crystal & symmetry & experiment & functional & result \\
\hline
rhombohedral F₁₂GaNa₆ & R3̄, no. 148 & - & r2SCAN meta-GGA & electron density of states mass 2.2 m_e; effective density of conduction states at 300 K 8.1e+19 per cm³; distance to the next conduction band of its spin 0.34 eV; hole mass 27 m_e; hole density of states mass 23 m_e; effective density of valence states at 300 K 2.7e+21 per cm³ \\
Ca3Ni4Si2 & C2/m & - & r2SCAN meta-GGA & width of hyperbolic range 0.14 eV; mean interband ε2 from 800 to 2500 nm 25 \\
tetragonal GeO₂ (germania) & I4/m, no. 87 & GeO2 (rutile structure, P42/mnm): bulk modulus = 257.6 GPa (298 K, adiabatic) & r2SCAN meta-GGA & bulk modulus 148 GPa \\
CrHf2S4 & C2/m & - & HSE06 hybrid DFT & calculated band gap 0.0 eV \\